Simulation summary

H₂Se on mono-H-terminated Si(100)-(2×1), both dimer atoms carrying one H each (intact molecule, surface coverage 0.85 nm^-2) was studied in r2SCAN+rVV10, where its Bader charge on the adsorbate (net, positive for electron loss) equals 0.00 e and its adsorption-induced vacuum level shift equals 0.04 eV.
Within rev-vdW-DF2, Al(N(CH₃)₂)F bound to the mixed Al–Ni termination of NiAl(110) is found to have a Bader charge on the adsorbate (net) of 0.23 e, a work function change upon adsorption at one adsorbate per 0.94 nm² of -0.26 eV and a highest adsorbate normal-mode frequency (harmonic approximation) of 2981 cm-1.
MgCp2 adsorbed on Si0.5Ge0.5(100)-(2×1), with one H on each dimer atom (coverage 0.82 per nm², intact) was studied in r2SCAN+rVV10 (remark: one random arrangement of the alloy), where its Bader charge on the adsorbate (net, positive for electron loss) equals -0.01 e and its adsorption-induced vacuum level shift equals -0.14 eV.
Within r2SCAN+rVV10, pyridine adsorbed on amorphous HfO2 with 6.7 F per nm² (coverage 0.84 per nm², intact) (remark: one small patch, and a learned potential made the glass; the surface is metastable, as it has a lower form) is found to have a Bader charge on the adsorbate (net, positive for electron loss) of 0.07 e and an adsorption-induced vacuum level shift of -0.68 eV.
Within rev-vdW-DF2, RuO(chd) adsorbed on Ru(0001) (chd: 1,3-cyclohexadiene) is found to have a Bader charge on the adsorbate (net) of -0.68 e, a work function change upon adsorption at one adsorbate per 1.02 nm² of -0.90 eV and a highest adsorbate normal-mode frequency (harmonic approximation) of 3001 cm-1.
Within rev-vdW-DF2, MoONCl3 adsorbed on Mo/N-terminated β-Mo2N(001) (remark: some starts fell apart, so it may be short-lived) is found to have a Bader charge on the adsorbate (net) of -2.38 e, a work function change upon adsorption at one adsorbate per 1.08 nm² of 0.43 eV and a highest adsorbate normal-mode frequency (harmonic approximation) of 691 cm-1.
SiCl2CH2CHCH2 adsorbed on Ni/Si-terminated NiSi(010) (axes b < a < c) was studied in rev-vdW-DF2, where its Bader charge on the adsorbate (net) equals -1.43 e, its work function change upon adsorption at one adsorbate per 1.16 nm² equals -0.26 eV and its highest adsorbate normal-mode frequency (harmonic approximation) equals 2963 cm-1.
Ni(111) with adsorbed CH₂NC(CH₃)NC was studied in rev-vdW-DF2, where its Bader charge on the adsorbate (net) equals -0.63 e, its work function change upon adsorption at one adsorbate per 0.85 nm² equals -0.93 eV and its highest adsorbate normal-mode frequency (harmonic approximation) equals 3063 cm-1.
COOH adsorbed on Rh(111) precovered with 6.0 CO per nm² (1.01 nm² cell) was studied in rev-vdW-DF2, where its Bader charge on the adsorbate (net) equals -0.13 e, its work-function difference between the surface with and without the adsorbate equals -0.21 eV and its highest adsorbate normal-mode frequency (harmonic approximation) equals 3348 cm-1.
Within r2SCAN+rVV10, HfI₄ adsorbed on a bare TiSi₂ (C54) (001) slab (intact molecule, surface coverage 0.64 nm^-2) (remark: the thin slab distorts; the surface is metastable, as it has a lower form) is found to have a Bader charge on the adsorbate (net, positive for electron loss) of -0.76 e and a ΔΦ_ads of 0.35 eV.
Within r2SCAN+rVV10, SiHMe3 adsorbed on bare Ge(100), with buckled dimers (p(2×2)) (intact molecule, surface coverage 0.78 nm^-2) is found to have a Bader charge on the adsorbate (net, positive for electron loss) of 0.08 e and an adsorption-induced vacuum level shift of -0.76 eV.
tBuOH adsorbed on α-cristobalite SiO2(101) with 4.9 single silanols per nm² (intact molecule, surface coverage 0.61 nm^-2) was studied in r2SCAN+rVV10, where its Bader charge on the adsorbate (net, positive for electron loss) equals 0.05 e and its adsorption-induced vacuum level shift equals -0.43 eV.